Computed values

When BaSr3Ge2As4 (P21) is calculated with PBEsol+D3(BJ), the formation energy referenced to the P21/c phases of Ba<sub>2</sub>GeAs<sub>2</sub> and Sr<sub>2</sub>GeAs<sub>2</sub> is 6.419 meV atom⁻¹.

When BaSrGeAs2 (P21) is calculated with PBEsol+D3(BJ), the formation energy referenced to the P21/c phases of Ba<sub>2</sub>GeAs<sub>2</sub> and Sr<sub>2</sub>GeAs<sub>2</sub> is 8.979 meV atom⁻¹.